1. Ag2In5Sn [Cm]: PBEsol elastic Debye temperature 106.6 K
2. Li₂O [P4₂/mnm], (001) surface, 4.6-Å-thick slab: PBEsol surface energy 1.3 J/m²
3. Br₂Li₄NNa [R-3m], (11-20) surface, 5.7-Å-thick slab: r2SCAN+D3(BJ)-ATM surface energy 0.4 J/m²
4. Te₃Zr [P2₁/m], S substituting for Te (S_Te) (site 1 of 3), substitution level 1/24: rVV10 substitution energy -0.8 eV
5. NNbTi₃ [R-3m], W substituting for Nb (W_Nb), substitution level 1/7: r²SCAN lattice constant a 5.883 Å, lattice constant c 7.204 Å, mean distance from the doped site to its 12 nearest neighbours 2.912 Å, change in volume per atom -0.552 %
6. Sr2AuBi [Fm-3m], (110) surface, 13.9 Å film: HSE12s ionization energy 3.2 eV
7. Ga₂SSeTe [Cm], (010) surface, 3.9-Å-thick slab: SevenNet-0+D3(BJ) (machine-learned potential) surface energy 0.4 J/m²
8. Hf₅Si₃ [P6₃/mcm], Fe substituting for Si (Fe_Si), dopant: Fe, 16.7%: HSE06 density of states within about 0.4 eV of the Fermi level 0.415 states/eV per atom, spin polarisation near the Fermi level 7.20 %, net spin moment of the cell 2.268 μB, largest spin moment on one atom 3.018 μB
9. Au₅PtSb₆Sn₆ [P1], distant dopant pair: HISS (remark: doubtful) density of states within about 0.4 eV of the Fermi level 0.404 states/eV per atom
10. GaInP₂ [R3m], S substituting for P (S_P) (site 6 of 8), dopant: S, 4.17%: r²SCAN lattice constant a 4.029 Å, lattice constant c 78.87 Å, mean distance from the doped site to its 4 nearest neighbours 2.556 Å, change in volume per atom 0.462 %
11. In₃Ir [Cmcm], (001) surface, 8.7-Å-thick slab: r²SCAN density of states within about 0.2 eV of the Fermi level 0.451 states/eV per atom
12. Mn₂NiPt₆ [Fmmm]: PBEsol (remark: not the ground state) lowest optical phonon at the zone centre (negative if imaginary) 94.92 cm⁻¹
13. BiCa₄ITe₂ [I4/mmm], (100) surface, 15.8-Å-thick slab: r²SCAN ionization energy 4.1 eV
14. Cs2Pt2NiSe4 [Fmmm], (110) surface, 5.7 Å film: r²SCAN electron affinity 3.6 eV
15. MgRuGa [Amm2], (100) surface, 6.3 Å film: LDA work function 4.5 eV
16. AuRhO2 [P63/mmc], neutral Au interstitial, 32-atom cell, from the pure elements: optB88-vdW (remark: doubtful: it includes the strain energy of another functional's geometry) formation energy 6.4 eV
17. Mo₂Ru₃W [P-6m2], (11-20) surface, 4.1-Å-thick slab: HSE06 calculated band gap 0.0 eV
18. Ta3WMo [C2/m], (110) surface, 8.6 Å film: HSE06 calculated band gap 0.0 eV
19. CuC2N3 [Cmcm], Ir substituting for Cu, 1 in 6: LDA (remark: doubtful: it includes the strain energy of another functional's geometry) substitution energy 3.0 eV
20. CdZn2S3 [Cm], neutral S vacancy (site 6 of 6), 36-atom cell: BEEF-vdW calculated widest gap near the Fermi level 2.098 eV, calculated gap between filled and empty levels 2.098 eV
21. Ni₃WZn₂ [P4/mmm], (101) surface, 5.1-Å-thick slab: MS0 work function 4.3 eV
22. hexagonal Si₂V, (11-20) surface, 7.5-Å-thick slab: PBEsol density of states within about 0.2 eV of the Fermi level 0.718 states/eV per atom
23. CGeSi₈ [Imm2], P substituting for Si (P_Si) (site 5 of 8), substitution level 1/40: GFN1-xTB (tight binding) density of states within about 0.4 eV of the Fermi level 0.168 states/eV per atom
24. CdPb₃SeTe₃ [Cm], (010) surface, 4.4-Å-thick slab: SevenNet-l3i5 (machine-learned potential) surface energy 0.1 J/m²
25. Ni₂O₇V₂ [C2/m]: HSE12 largest spin moment on one atom 1.762 μB
26. CdPbSe₄Sn₂ [P2/m]: vdW-DF3-opt2 calculated gap between filled and empty levels 0.000 eV
27. Pt2Cu [Cmcm], (100) surface, 7.5 Å film: PBEsol calculated band gap 0.0 eV
28. Rb2LiRhBr6 [P-3m1]: SevenNet-l3i5+D3(BJ) (machine-learned potential) shear modulus (Hill average) 4.28 GPa, Young's modulus (Hill average) 11.73 GPa, elastic constant C11 29.51 GPa, elastic constant C12 12.21 GPa, elastic constant C13 5.45 GPa, elastic constant C33 29.83 GPa
29. Ga5Al7 [C2/m], (100) surface, 13.1 Å film: HSE06 calculated band gap 0.0 eV
30. Al₈As₁₂GaIn₃ [Cm]: r²SCAN mean distance from In to its 4 nearest neighbours 2.623 Å, mean distance from Ga to its 4 nearest neighbours 2.479 Å
31. Ge₄Se₃Te [P2₁/m], 2D sheet, 1-layer: r²SCAN electron affinity 3.3 eV
32. Al₄Pt₃Rh [Im-3m]: RPA@r2SCAN (remark: doubtful: the cell and its end members may not have kept one structure) energy of mixing from RhAl and PtAl in the Pm-3m structure 23.02 meV/atom